We ran rVV10 on the titanium tin selenide TiSn2Se6 [#12] (-3.6% [010] uniaxial strain) and found that its density of electronic states g(E) within roughly 0.2 eV on either side of the Fermi level is 0.363 states/eV per atom, its strain energy per atom is 5.995 meV/atom and its uniaxial stress (tension positive) is -2.105 GPa.
We ran LDA+U+SOC on Lu2PdAg intermetallic [#123] (remark: doubtful) and found that its density of electronic states g(E) within roughly 0.2 eV on either side of the Fermi level is 0.570 states/eV per atom.
We ran DFT (r2SCAN) on AuGeAs [P3m1] and found that its density of electronic states g(E) within roughly 0.2 eV on either side of the Fermi level is 0.421 states/eV per atom and its mean Fermi velocity ⟨vF⟩ is 10.44 10⁵ m/s.
When YFe2GeSi [#107] is calculated with DFT (PBEsol), the density of electronic states g(E) within roughly 0.2 eV on either side of the Fermi level is 0.970 states/eV per atom, the spin polarization P close to the Fermi level is -21.00 %, the G_VRH is 72.24 GPa, the VRH-averaged elastic modulus E is 186.2 GPa, the C11 is 237.3 GPa and the C12 is 82.97 GPa.
We ran DFT (PBEsol) on VAl2 [P6/mmm] and found that its density of electronic states g(E) within roughly 0.2 eV on either side of the Fermi level is 1.014 states/eV per atom and its mean Fermi velocity ⟨vF⟩ is 2.262 10⁵ m/s.
When FePt2Hg intermetallic [#123] (keeping the FePt2Zn lattice) is calculated with r2SCAN+rVV10, the density of electronic states g(E) within roughly 0.2 eV on either side of the Fermi level is 0.528 states/eV per atom, the mean Fermi velocity ⟨vF⟩ is 5.199 10⁵ m/s, the spin polarization P close to the Fermi level is -63.21 % and the maximum local spin moment is 3.260 μ_B.
When Nb2Cu intermetallic [#129] (keeping the Nb2Au lattice) is calculated with DFT (PBEsol), the density of electronic states g(E) within roughly 0.2 eV on either side of the Fermi level is 0.841 states/eV per atom, the direction-averaged ωp is 4.601 eV, the bare in-plane plasma frequency ωp,ab is 4.838 eV, the ωp ∥ c is 4.085 eV, the direction-averaged ρλ is 10.50 10⁻¹⁶ Ω m² and the basal-plane resistivity scaling figure of merit (ρ0λ) is 9.245 10⁻¹⁶ Ω m².
When CoNiCu intermetallic [#99] is calculated with BEEF-vdW, the density of electronic states g(E) within roughly 0.2 eV on either side of the Fermi level is 1.099 states/eV per atom, the spin polarization P close to the Fermi level is -67.77 % and the maximum local spin moment is 1.739 μ_B.
When Ti2TaLi intermetallic [#123] (keeping the Ti2TaZn lattice) is calculated with optB88-vdW, the density of electronic states g(E) within roughly 0.2 eV on either side of the Fermi level is 1.293 states/eV per atom and the mean Fermi velocity ⟨vF⟩ is 2.455 10⁵ m/s.
We ran DFT (r2SCAN) on Mg3Au2In intermetallic [#123] and found that its density of electronic states g(E) within roughly 0.2 eV on either side of the Fermi level is 0.252 states/eV per atom.
When WC-type niobium mononitride [#187] (shear strain of +1.2% between the [11-20] and [0001] directions) is calculated with hybrid DFT (HSE06), the density of electronic states g(E) within roughly 0.2 eV on either side of the Fermi level is 0.032 states/eV per atom, the strain energy per atom is 1.184 meV/atom and the stress in shear is 2.963 GPa.
When AlB2-type hafnium diboride (+3% [11-20] uniaxial strain) is calculated with DFT (r2SCAN), the density of electronic states g(E) within roughly 0.2 eV on either side of the Fermi level is 0.096 states/eV per atom, the strain energy per atom is 15.38 meV/atom and the uniaxial stress (tension positive) is 16.16 GPa.
We ran WC on the calcium dysprosium sulfide Ca2DyS3 [#164] and found that its density of electronic states g(E) within roughly 0.2 eV on either side of the Fermi level is 2.937 states/eV per atom, its spin polarization P close to the Fermi level is -94.24 % and its maximum local spin moment is 4.550 μ_B.
We ran hybrid DFT (HSE06) on the hafnium nickel germanide Hf6NiGe2 [#189] and found that its density of electronic states g(E) within roughly 0.2 eV on either side of the Fermi level is 0.566 states/eV per atom.
We ran DFT (LDA) on NbWRhAl intermetallic [#99] and found that its density of electronic states g(E) within roughly 0.2 eV on either side of the Fermi level is 0.777 states/eV per atom and its mean Fermi velocity ⟨vF⟩ is 3.108 10⁵ m/s.
When the nickel copper nitride Ni3CuN [#221] is calculated with DFT (r2SCAN), the density of electronic states g(E) within roughly 0.2 eV on either side of the Fermi level is 0.948 states/eV per atom.
We ran DFT (PBEsol) on ordered W0.5Mo0.5Si0.5Ge1.5 [#8] (-1% [100] uniaxial strain) and found that its density of electronic states g(E) within roughly 0.2 eV on either side of the Fermi level is 0.184 states/eV per atom, its strain energy per atom is 1.747 meV/atom and its uniaxial stress (tension positive) is -3.996 GPa.
When ZnCoB [P4/nmm] is calculated with AM05, the density of electronic states g(E) within roughly 0.2 eV on either side of the Fermi level is 0.231 states/eV per atom.
We ran LDA+SOC on the titanium tantalum aluminum carbide TiTaAlC [#186] and found that its density of electronic states g(E) within roughly 0.2 eV on either side of the Fermi level is 0.340 states/eV per atom.
We ran SCAN on TiTaNbAl intermetallic [#216] and found that its density of electronic states g(E) within roughly 0.2 eV on either side of the Fermi level is 0.816 states/eV per atom and its mean Fermi velocity ⟨vF⟩ is 3.169 10⁵ m/s.
We ran optB86b-vdW on ordered Sn0.375Si0.125Ge0.5 [#8] and found that its density of electronic states g(E) within roughly 0.2 eV on either side of the Fermi level is 0.106 states/eV per atom.
When HfMo3C2N2 [#164] is calculated with DFT (r2SCAN), the density of electronic states g(E) within roughly 0.2 eV on either side of the Fermi level is 0.248 states/eV per atom.
We ran DFT (r2SCAN) on AuAg3In2 intermetallic [#6] and found that its density of electronic states g(E) within roughly 0.2 eV on either side of the Fermi level is 0.240 states/eV per atom, its direction-averaged ωp is 6.643 eV and its direction-averaged ρλ is 13.26 10⁻¹⁶ Ω m².
When B3N2As [#156] is calculated with LAK, the density of electronic states g(E) within roughly 0.2 eV on either side of the Fermi level is 0.048 states/eV per atom.
When PtTe2 [P-3m1] is calculated with LDA (VWN), the density of electronic states g(E) within roughly 0.2 eV on either side of the Fermi level is 0.421 states/eV per atom and the mean Fermi velocity ⟨vF⟩ is 5.135 10⁵ m/s.
We ran MS2 on MoW7 [P4/mmm] (remark: doubtful) and found that its density of electronic states g(E) within roughly 0.2 eV on either side of the Fermi level is 0.506 states/eV per atom.
We ran HISS+SOC on AgAu2Al intermetallic [#194] and found that its density of electronic states g(E) within roughly 0.2 eV on either side of the Fermi level is 0.269 states/eV per atom.
When V3AgCu intermetallic [#107] is calculated with DFT (LDA), the density of electronic states g(E) within roughly 0.2 eV on either side of the Fermi level is 0.819 states/eV per atom.
When cobalt monoboride [#194] (keeping the IrB lattice) is calculated with AM05, the density of electronic states g(E) within roughly 0.2 eV on either side of the Fermi level is 0.326 states/eV per atom, the mean Fermi velocity ⟨vF⟩ is 3.611 10⁵ m/s and the maximum local spin moment is 0.000 μ_B.
When Ga2SbS4 [I4/m] (+1.6% biaxial strain in the (001) plane) is calculated with optB86b-vdW (remark: doubtful: a missing or small moment may come from starting with too little spin, or none), the density of electronic states g(E) within roughly 0.2 eV on either side of the Fermi level is 0.675 states/eV per atom.
When RuRh2Ag intermetallic [#156] is calculated with PBEsol+SOC, the density of electronic states g(E) within roughly 0.2 eV on either side of the Fermi level is 1.376 states/eV per atom.
We ran TPSS on the scandium aluminum silicide ScAl2Si [#119] and found that its density of electronic states g(E) within roughly 0.2 eV on either side of the Fermi level is 0.340 states/eV per atom and its mean Fermi velocity ⟨vF⟩ is 6.364 10⁵ m/s.